Within r2SCAN on HSE06 geometries, a tin–selenium defect pair (SnSi–SeSi) in elemental silicon-I (charge +1, spin 1/2, about C3v symmetry, nucleus: Sn with 3 Si at 2.52 Å and 1 Se at 2.71 Å, part of the defect, 4.15 Å from the atom with the most spin) (remark: probably depends on the cell's size; the isotropic part lacks core polarization) is found to have an isotropic ¹¹⁹Sn hyperfine coupling constant A_iso of 49.6 MHz and an axial component b of the tin-119 hyperfine tensor (A∥ = A_iso + 2b) of -45.8 MHz.
HCOOH(ads) → HCOO(ads) + H(ads) on the Ir(100) surface was studied in RPBE//rev-vdW-DF2 (remark: not checked against measurements), where its reaction energy for separately adsorbed reactants and products equals -0.62 eV.
Within ωB97M-V//r2SCAN+rVV10, the etch step *HfCl + HCl(g) → *HfCl-Cl + H (on 1 O), where Cl is shared with Hf (HCl splitting its H-Cl bond; once the site has reacted with 1 HCl) on bare monoclinic HfO2(001) (1.06 nm² cell) (remark: not checked against measurements; other bonds change too; the surface is metastable, as it has a lower form) is found to have an energy of reaction ΔEr for the same dissociation to the most energetically favorable product found (referenced to separated reactants, bonding not necessarily as written) of -1.57 eV.
Within transition-state theory on ωB97M-V//r2SCAN+rVV10, the reaction SiH2Cl2(g) + NH2* → NH(SiH2Cl)* + HCl(g) (exchange with a surface group; the two bonds swap partners) at a surface In atom on H-terminated InN(0001) apart from the reaction site (0.75 ML H coverage, H on an adjacent In, 1.30 nm² surface cell) (remark: not checked against measurements; a higher saddle may lie on the way; the products lie above the transition state; the saddle may be that of another motion; the surface rearranged as it relaxed) is found to have a log10 of the reaction rate per free site in s⁻¹ from the gas at 1 Torr and 400 °C of 4.1, a log10 of the reaction rate per free site in s⁻¹ from the gas at 1 Torr and 550 °C of 3.9, a log10 of the reaction rate per free site in s⁻¹ from the gas at 1 Torr and 700 °C of 3.8, a log10[k(400 °C)/s⁻¹], starting from an intermediate of -1.0, a log10[k(550 °C)/s⁻¹], starting from an intermediate of 1.7 and a log10[k(700 °C)/s⁻¹], starting from an intermediate of 3.6.
Within r2SCAN with half a core hole, an O atom (neighbours Ga at 1.87 Å (which has 4 O), In at 2.03 Å (5 O), In at 2.19 Å (5 O); 2.39 Å from the defect) at an O vacancy (charge +2; the missing O was bonded to 1 In and 2 Zn; nearest metals Zn at 2.2 Å, In at 2.4 Å, Zn at 3.0 Å, Ga at 3.1 Å and Ga at 3.2 Å) in a-InGaZnO₄ at a low density of 5.24 g/cm³ (1 eV broadening applied, energy calibrant: measured ZnO peak) (remark: not checked against measurements; a learned potential made the glass) is found to have a X-ray absorption cross-section σ at O K-edge peak 1 of 3 of 0.83 Mb, a cross section at the 2nd of 3 maxima in the O K-edge NEXAFS of 0.97 Mb and an O K-edge NEXAFS cross section at the 3rd of 3 maxima of 0.90 Mb.
An O atom (bonded to 1 In, 1 Ga and 1 Zn; 3.18 Å from the defect) at an O vacancy holding one H (charge -1; as H on metal; the missing O was bonded to 1 Ga and 2 Zn; nearest metals Zn at 1.6 Å, Ga at 1.6 Å, Zn at 2.6 Å, Zn at 2.7 Å and Zn at 3.4 Å) in amorphous In-Ga-Zn oxide (In:Ga:Zn = 2:1:1) was studied in HSE06 on r2SCAN geometries (remark: such values missed their lab check; a learned potential made the glass; it may ionize in a larger cell; metals trap two of the electrons, and in HSE06 such forms are almost never as stable as charge +1), where its C_Q (e²qQ/h) of ¹⁷O equals 4.45 MHz.
an adlayer of Me-amd on Al/Cu-terminated η2-CuAl(001) (axes b < c < a) (1.23 nm² cell, Me-amd: N,N'-dimethylacetamidinate) was studied in optB88-vdW//rev-vdW-DF2 (remark: not checked against measurements; the surface itself rearranges; at best metastable in rev-vdW-DF2; may be far too high, as forms that rebuild the surface were set aside), where its coverage-dependent average formation energy per adsorbate, θ = 4.9 nm⁻², relative to CH₄, NH₃ and H₂ in the gas phase equals 3.53 eV.
The recoil ejection of SiF from the surface of rearranged form of amorphous Si3N4 with NH2 and NH, then modified (added HF: 0.9 per nm²) (kick along the outward normal to the group SiF as a whole, which has 3 Si-N bonds to the surface and whose Si lies 2.60 Å below the highest atom, 1.16 nm² cell at 0 K, one trajectory after a recoil of 17.08 eV) was studied in r2SCAN molecular dynamics (remark: a learned potential made the glass), where its potential energy change ΔV at 88.47 fs along the trajectory equals 11.35 eV, its potential energy change ΔV at 113.37 fs along the trajectory equals 11.12 eV, its potential energy change ΔV at 144.12 fs along the trajectory equals 11.52 eV and its potential energy change ΔV at 182.4 fs along the trajectory equals 12.28 eV.